Relaxed structures from a DFT study of interstitial F at the Al core of the 30° Shockley partial in AlP (F-43m)

They can include metastable forms and reference structures, such as a clean host or a free molecule. Learned potentials proposed many of the starting structures, and made any amorphous part.

The defect in the perfect supercell (Al288FP288, net moment 0.8 μB), relaxed in r2SCAN:
577
Lattice="20.1282 -18.9771 0 20.1282 18.9771 0 0 0 15.4947" pbc="T T T"
Al 20.128 -18.971 -0.001
P 20.128 -16.599 0
Al 22.364 -15.81 0
P 22.364 -13.437 0
Al 17.887 -12.655 -0.001
Al 24.601 -12.646 0
P 11.179 -10.279 -0.001
P 17.888 -10.281 -0.001
P 24.602 -10.274 -0.001
Al 13.415 -9.49 -0.001
Al 20.125 -9.489 -0.001
P 13.416 -7.116 -0.001
P 20.125 -7.116 -0.001
Al 8.943 -6.324 0
Al 15.652 -6.326 -0.001
Al 22.362 -6.325 -0.001
P 8.944 -3.951 0
P 15.65 -3.952 0
P 22.355 -3.952 0
P 29.032 -3.951 0.014
Al 4.471 -3.16 -0.001
Al 11.179 -3.161 0
Al 17.887 -3.162 0
Al 24.591 -3.161 0
Al 31.246 -3.124 0.033
P 4.471 -0.787 0
P 11.179 -0.788 0
P 17.887 -0.789 0
P 24.593 -0.788 0
P 31.293 -0.756 0.013
P 38.022 -0.777 -0.002
Al 6.706 0.003 0
Al 13.415 0.003 0
Al 20.123 0.003 0
Al 26.83 0.003 0.001
P 6.706 2.375 0
P 13.416 2.375 0.001
P 20.124 2.375 0
P 26.83 2.376 0
Al 8.942 3.166 0
Al 15.652 3.166 0
Al 22.36 3.167 0
Al 29.066 3.168 -0.001
P 8.94 5.537 0.001
P 15.653 5.538 0
P 22.36 5.539 -0.001
P 29.068 5.54 -0.001
Al 11.175 6.328 0
Al 17.89 6.328 0.002
Al 24.596 6.33 -0.001
Al 31.307 6.323 -0.002
P 11.17 8.696 -0.001
P 17.891 8.698 0.004
P 24.598 8.702 -0.001
Al 13.41 9.468 0.018
Al 20.125 9.494 0
Al 26.833 9.492 0
P 20.132 11.866 0.004
P 26.836 11.864 0
Al 22.364 12.655 0.002
P 22.365 15.027 -0.001
Al 17.912 15.829 0.017
P 35.824 -3.913 0.075
P 13.397 11.815 0.074
Al 19.005 -15.814 1.937
P 19.007 -13.441 1.937
P 25.716 -13.439 1.937
Al 14.533 -12.655 1.935
Al 21.244 -12.65 1.937
P 14.534 -10.28 1.935
P 21.244 -10.277 1.936
P 27.952 -10.275 1.937
Al 10.061 -9.488 1.936
Al 16.77 -9.49 1.936
Al 23.482 -9.486 1.936
Al 30.19 -9.481 1.937
P 10.062 -7.115 1.936
P 16.77 -7.116 1.936
P 23.482 -7.114 1.934
P 30.173 -7.11 1.941
Al 12.298 -6.325 1.936
Al 19.006 -6.325 1.936
Al 25.723 -6.324 1.93
P 12.298 -3.952 1.936
P 19.003 -3.953 1.936
P 25.697 -3.951 1.942
P 5.591 -3.95 1.936
P 32.417 -3.946 1.934
Al 7.826 -3.16 1.937
Al 14.533 -3.161 1.936
Al 21.239 -3.161 1.936
Al 27.93 -3.16 1.946
P 1.117 -0.788 1.937
P 7.825 -0.788 1.937
P 14.533 -0.789 1.937
P 21.239 -0.789 1.936
P 27.944 -0.785 1.94
P 34.654 -0.776 1.941
Al 3.352 0.003 1.937
Al 10.061 0.003 1.937
Al 16.769 0.002 1.936
Al 23.476 0.003 1.936
Al 30.178 0.017 1.946
Al 36.896 -0.003 1.936
P 3.352 2.376 1.937
P 10.061 2.375 1.937
P 16.77 2.374 1.937
P 23.477 2.375 1.936
P 30.182 2.388 1.94
P 36.897 2.373 1.936
Al 5.588 3.167 1.938
Al 12.297 3.167 1.938
Al 19.007 3.165 1.937
Al 25.713 3.167 1.936
Al 32.426 3.154 1.93
P 12.298 5.538 1.937
P 19.008 5.536 1.938
P 25.714 5.539 1.936
P 32.426 5.531 1.933
Al 7.824 6.331 1.938
Al 14.538 6.322 1.943
Al 21.243 6.33 1.937
Al 27.95 6.33 1.936
P 14.543 8.688 1.947
P 21.245 8.701 1.937
P 27.952 8.702 1.936
Al 16.773 9.501 1.938
Al 23.48 9.492 1.937
P 16.768 11.868 1.923
P 23.484 11.864 1.938
Al 19.001 12.649 1.938
Al 25.718 12.655 1.937
P 19.026 15.024 1.947
Al 21.253 15.816 1.942
Al 32.41 -6.328 1.961
Al 34.66 -3.148 1.961
P 20.125 -16.604 3.873
Al 22.361 -15.812 3.874
P 15.652 -13.44 3.873
P 22.361 -13.44 3.874
Al 17.888 -12.651 3.873
Al 24.598 -12.648 3.874
P 11.18 -10.279 3.872
P 17.888 -10.278 3.873
P 24.596 -10.277 3.874
Al 13.416 -9.489 3.872
Al 20.125 -9.487 3.873
Al 26.834 -9.485 3.874
P 13.416 -7.116 3.873
P 20.124 -7.115 3.872
P 26.826 -7.113 3.876
Al 8.944 -6.324 3.873
Al 15.652 -6.325 3.873
Al 22.361 -6.324 3.871
Al 29.061 -6.321 3.875
P 8.945 -3.952 3.873
P 15.65 -3.953 3.873
P 22.352 -3.952 3.875
P 35.78 -3.953 3.885
P 29.062 -3.948 3.875
Al 4.475 -3.16 3.875
Al 11.18 -3.161 3.873
Al 17.886 -3.162 3.873
Al 24.586 -3.159 3.877
Al 31.302 -3.16 3.871
P 4.472 -0.787 3.874
P 11.18 -0.789 3.874
P 17.887 -0.79 3.873
P 24.591 -0.787 3.874
P 31.3 -0.784 3.875
P 38.016 -0.79 3.874
Al 6.707 0.004 3.874
Al 13.415 0.002 3.874
Al 20.123 0.002 3.873
Al 26.827 0.005 3.874
Al 33.538 0.007 3.874
Al 40.252 0 3.873
P 6.707 2.376 3.874
P 13.416 2.374 3.874
P 20.124 2.374 3.874
P 26.829 2.378 3.874
P 33.54 2.38 3.875
Al 8.943 3.167 3.874
Al 15.653 3.162 3.875
Al 22.36 3.167 3.873
Al 29.064 3.172 3.876
Al 35.779 3.163 3.873
P 8.943 5.539 3.874
P 15.656 5.532 3.878
P 22.361 5.538 3.873
P 29.068 5.544 3.874
Al 11.18 6.332 3.874
Al 17.89 6.329 3.874
Al 24.597 6.33 3.873
Al 31.307 6.325 3.87
P 11.18 8.703 3.875
P 17.892 8.7 3.874
P 24.599 8.701 3.873
Al 13.418 9.493 3.875
Al 20.126 9.492 3.875
Al 26.834 9.493 3.873
P 13.417 11.865 3.885
P 20.13 11.863 3.874
P 26.837 11.864 3.873
Al 15.659 12.649 3.866
Al 22.364 12.653 3.875
P 22.371 15.026 3.877
Al 17.889 15.813 3.874
Al 19.005 -15.814 5.81
P 19.006 -13.441 5.81
P 25.717 -13.439 5.811
Al 14.533 -12.651 5.81
Al 21.242 -12.65 5.81
P 14.534 -10.277 5.81
P 21.242 -10.278 5.81
P 27.952 -10.275 5.811
Al 10.062 -9.489 5.81
Al 16.771 -9.488 5.81
Al 23.479 -9.486 5.81
Al 30.19 -9.481 5.811
P 10.063 -7.116 5.81
P 16.771 -7.115 5.81
P 23.473 -7.114 5.81
P 30.185 -7.109 5.81
Al 12.298 -6.325 5.81
Al 19.007 -6.325 5.81
Al 25.708 -6.321 5.81
Al 32.425 -6.321 5.81
P 5.595 -3.951 5.81
P 12.298 -3.952 5.811
P 19.001 -3.952 5.811
P 25.708 -3.949 5.81
P 32.419 -3.947 5.81
Al 7.829 -3.16 5.81
Al 14.533 -3.162 5.81
Al 21.236 -3.161 5.81
Al 27.946 -3.158 5.81
Al 34.659 -3.163 5.81
P 1.116 -0.789 5.81
P 7.826 -0.788 5.811
P 14.533 -0.789 5.811
P 21.238 -0.789 5.811
P 27.945 -0.784 5.81
P 34.657 -0.787 5.809
Al 3.352 0.002 5.81
Al 10.061 0.004 5.811
Al 16.77 0 5.811
Al 23.474 0.005 5.81
Al 30.182 0.004 5.81
Al 36.895 -0.001 5.81
P 3.352 2.375 5.81
P 10.062 2.375 5.811
P 16.772 2.37 5.811
P 23.476 2.377 5.81
P 30.184 2.379 5.809
P 36.897 2.373 5.81
Al 5.588 3.167 5.811
Al 12.298 3.167 5.811
Al 19.007 3.166 5.811
Al 25.712 3.168 5.81
Al 32.421 3.169 5.809
P 12.299 5.539 5.811
P 19.009 5.537 5.811
P 25.715 5.54 5.81
P 32.424 5.541 5.81
Al 7.825 6.331 5.811
Al 14.536 6.329 5.811
Al 21.244 6.329 5.81
Al 27.95 6.333 5.81
P 14.537 8.7 5.811
P 21.246 8.7 5.81
P 27.952 8.704 5.81
Al 16.774 9.493 5.811
Al 23.481 9.492 5.81
P 16.772 11.864 5.81
P 23.484 11.863 5.81
Al 19.008 12.651 5.81
Al 25.719 12.654 5.81
P 19.011 15.025 5.81
Al 21.245 15.815 5.81
Al 20.124 -18.977 7.747
P 20.125 -16.603 7.747
Al 22.361 -15.812 7.747
P 15.652 -13.44 7.747
P 22.361 -13.44 7.747
Al 17.889 -12.65 7.747
Al 24.598 -12.648 7.747
P 11.18 -10.278 7.748
P 17.889 -10.278 7.747
P 24.597 -10.276 7.747
Al 13.416 -9.489 7.747
Al 20.126 -9.487 7.748
Al 26.834 -9.484 7.748
P 13.416 -7.116 7.748
P 20.125 -7.115 7.748
P 26.826 -7.112 7.745
Al 8.944 -6.324 7.747
Al 15.652 -6.325 7.747
Al 22.362 -6.324 7.75
Al 29.061 -6.321 7.746
P 8.945 -3.952 7.748
P 15.65 -3.952 7.748
P 22.352 -3.951 7.746
P 35.781 -3.952 7.734
P 29.062 -3.947 7.745
Al 4.476 -3.159 7.745
Al 11.18 -3.161 7.747
Al 17.886 -3.162 7.748
Al 24.587 -3.159 7.744
Al 31.303 -3.159 7.748
P 4.472 -0.787 7.747
P 11.18 -0.788 7.748
P 17.887 -0.79 7.748
P 24.591 -0.786 7.746
P 31.3 -0.783 7.744
P 38.016 -0.789 7.746
Al 6.707 0.004 7.747
Al 13.415 0.002 7.747
Al 20.123 0.003 7.748
Al 26.827 0.006 7.746
Al 33.538 0.008 7.744
P 6.707 2.376 7.747
P 13.416 2.374 7.748
P 20.124 2.374 7.747
P 26.829 2.379 7.746
P 33.54 2.38 7.744
Al 8.943 3.168 7.747
Al 15.653 3.162 7.746
Al 22.36 3.167 7.748
Al 29.065 3.173 7.743
Al 35.779 3.163 7.747
P 8.944 5.539 7.748
P 15.656 5.532 7.744
P 22.361 5.539 7.747
P 29.068 5.544 7.746
Al 11.18 6.332 7.748
Al 17.89 6.33 7.747
Al 24.597 6.33 7.747
Al 31.307 6.325 7.749
P 11.18 8.703 7.747
P 17.892 8.7 7.747
P 24.599 8.702 7.747
Al 13.418 9.493 7.747
Al 20.127 9.492 7.746
Al 26.834 9.493 7.747
P 13.418 11.866 7.735
P 20.13 11.863 7.746
P 26.837 11.865 7.747
Al 22.364 12.654 7.746
P 22.372 15.026 7.743
Al 17.889 15.814 7.746
Al 15.659 12.649 7.755
Al 19.006 -15.813 9.683
P 19.007 -13.44 9.683
P 25.717 -13.438 9.684
Al 14.533 -12.654 9.685
Al 21.244 -12.649 9.684
P 14.534 -10.28 9.684
P 21.244 -10.277 9.684
P 27.952 -10.274 9.684
Al 10.061 -9.488 9.684
Al 16.77 -9.489 9.684
Al 23.482 -9.485 9.685
Al 30.19 -9.481 9.684
P 10.062 -7.115 9.685
P 16.77 -7.116 9.685
P 23.483 -7.113 9.686
P 30.174 -7.109 9.679
Al 12.298 -6.325 9.684
Al 19.006 -6.325 9.685
Al 25.723 -6.323 9.691
Al 32.41 -6.327 9.659
P 12.298 -3.952 9.685
P 19.003 -3.952 9.685
P 25.698 -3.95 9.679
P 5.591 -3.95 9.684
P 32.418 -3.945 9.685
Al 7.826 -3.16 9.684
Al 14.533 -3.161 9.684
Al 21.239 -3.16 9.684
Al 27.931 -3.159 9.674
Al 34.66 -3.146 9.658
P 1.118 -0.787 9.683
P 7.826 -0.788 9.684
P 14.533 -0.788 9.685
P 21.24 -0.788 9.684
P 27.944 -0.784 9.68
P 34.655 -0.775 9.678
Al 3.353 0.004 9.683
Al 10.061 0.003 9.684
Al 16.769 0.002 9.685
Al 23.476 0.004 9.684
Al 30.178 0.019 9.673
Al 36.896 -0.002 9.684
P 3.353 2.376 9.684
P 10.061 2.376 9.685
P 16.77 2.374 9.685
P 23.477 2.376 9.684
P 30.182 2.389 9.678
P 36.898 2.374 9.683
Al 5.589 3.167 9.684
Al 12.297 3.167 9.684
Al 19.007 3.166 9.684
Al 25.713 3.167 9.684
Al 32.427 3.155 9.689
P 12.298 5.538 9.685
P 19.008 5.537 9.683
P 25.715 5.54 9.684
P 32.426 5.532 9.686
Al 7.825 6.332 9.684
Al 14.538 6.322 9.679
Al 21.243 6.33 9.684
Al 27.95 6.33 9.684
P 14.543 8.688 9.674
P 21.245 8.702 9.684
P 27.952 8.703 9.684
Al 16.774 9.502 9.683
Al 23.48 9.493 9.684
P 16.769 11.869 9.698
P 23.485 11.865 9.683
Al 19.002 12.65 9.682
Al 25.718 12.655 9.683
P 19.027 15.025 9.672
Al 21.254 15.816 9.678
P 35.825 -3.911 11.543
P 13.397 11.816 11.545
Al 20.128 -18.97 11.621
P 20.128 -16.598 11.62
Al 22.364 -15.809 11.621
P 15.651 -13.447 11.621
P 22.364 -13.437 11.621
Al 17.888 -12.655 11.621
Al 24.602 -12.645 11.622
P 11.179 -10.279 11.621
P 17.888 -10.28 11.621
P 24.603 -10.273 11.622
Al 13.415 -9.49 11.621
Al 20.125 -9.489 11.621
Al 26.842 -9.479 11.625
P 13.416 -7.116 11.621
P 20.125 -7.116 11.621
P 26.852 -7.108 11.626
Al 8.943 -6.324 11.621
Al 15.652 -6.326 11.621
Al 22.363 -6.324 11.622
P 8.944 -3.951 11.621
P 15.651 -3.952 11.621
P 22.355 -3.952 11.621
P 29.032 -3.95 11.605
Al 4.471 -3.159 11.621
Al 11.179 -3.161 11.621
Al 17.887 -3.161 11.621
Al 24.592 -3.16 11.621
Al 31.247 -3.122 11.586
P 4.471 -0.787 11.621
P 11.179 -0.788 11.621
P 17.887 -0.789 11.621
P 24.593 -0.787 11.62
P 31.293 -0.754 11.605
P 38.023 -0.776 11.62
Al 6.707 0.003 11.621
Al 13.415 0.003 11.621
Al 20.123 0.003 11.621
Al 26.83 0.003 11.619
P 6.706 2.375 11.621
P 13.416 2.376 11.621
P 20.124 2.375 11.621
P 26.831 2.377 11.62
P 33.545 2.354 11.625
Al 8.942 3.166 11.621
Al 15.652 3.166 11.622
Al 22.36 3.167 11.621
Al 29.067 3.168 11.62
Al 35.777 3.153 11.624
P 8.94 5.537 11.621
P 15.653 5.538 11.622
P 22.361 5.539 11.621
P 29.068 5.541 11.621
Al 11.175 6.328 11.622
Al 17.89 6.329 11.619
Al 24.596 6.33 11.621
Al 31.307 6.324 11.621
P 11.17 8.696 11.622
P 17.891 8.698 11.617
P 24.598 8.702 11.621
Al 13.41 9.469 11.603
Al 20.125 9.494 11.621
Al 26.833 9.492 11.621
P 20.133 11.866 11.617
P 26.836 11.865 11.621
Al 15.62 12.677 11.647
Al 22.365 12.655 11.619
P 22.366 15.028 11.621
Al 17.914 15.83 11.602
Al 29.106 -6.327 11.653
Al 33.558 -0.034 11.652
Al 18.999 -15.825 13.557
P 19.004 -13.448 13.557
P 25.723 -13.432 13.558
Al 14.533 -12.656 13.557
Al 21.242 -12.653 13.558
P 14.534 -10.281 13.557
P 21.243 -10.279 13.558
P 27.972 -10.259 13.558
Al 10.06 -9.488 13.557
Al 16.77 -9.49 13.557
Al 23.481 -9.487 13.558
Al 30.211 -9.434 13.558
P 10.062 -7.115 13.558
P 16.77 -7.116 13.558
P 23.481 -7.114 13.558
P 30.306 -7.063 13.558
Al 12.297 -6.325 13.558
Al 19.007 -6.326 13.558
Al 25.722 -6.325 13.558
Al 32.667 -6.199 13.557
F 34.499 -5.415 13.556
P 12.297 -3.952 13.558
P 19.003 -3.953 13.558
P 25.706 -3.951 13.558
P 5.591 -3.95 13.558
P 32.265 -3.832 13.556
Al 34.625 -3.447 13.557
Al 7.825 -3.16 13.558
Al 14.533 -3.161 13.558
Al 21.24 -3.161 13.558
Al 27.944 -3.159 13.557
P 34.657 -0.913 13.556
P 1.118 -0.787 13.557
P 7.825 -0.787 13.558
P 14.533 -0.788 13.558
P 21.24 -0.788 13.558
P 27.945 -0.785 13.557
Al 3.353 0.004 13.558
Al 10.061 0.003 13.558
Al 16.77 0.002 13.558
Al 23.477 0.003 13.558
Al 30.182 0.005 13.557
Al 36.859 -0.039 13.557
P 3.355 2.378 13.558
P 10.062 2.376 13.558
P 16.77 2.374 13.558
P 23.477 2.376 13.558
P 30.184 2.38 13.557
P 36.891 2.351 13.557
Al 5.591 3.171 13.558
Al 12.298 3.167 13.558
Al 19.007 3.167 13.558
Al 25.714 3.166 13.558
Al 32.428 3.154 13.557
P 12.298 5.539 13.558
P 19.007 5.538 13.558
P 25.714 5.539 13.557
P 32.425 5.531 13.557
Al 7.833 6.343 13.558
Al 14.535 6.335 13.558
Al 21.242 6.331 13.558
Al 27.95 6.33 13.557
P 14.532 8.707 13.558
P 21.244 8.702 13.558
P 27.952 8.702 13.557
Al 16.778 9.489 13.558
Al 23.479 9.493 13.558
P 16.797 11.849 13.557
P 23.482 11.865 13.558
Al 19.014 12.649 13.557
Al 25.717 12.655 13.558
P 19.006 15.029 13.557
Al 21.241 15.815 13.557
P 15.651 -13.447 15.493
Al 26.841 -9.479 15.491
P 26.85 -7.109 15.49
Al 29.104 -6.328 15.462
Al 33.557 -0.036 15.462
P 33.544 2.353 15.488
Al 35.777 3.152 15.49
Al 15.62 12.676 15.468
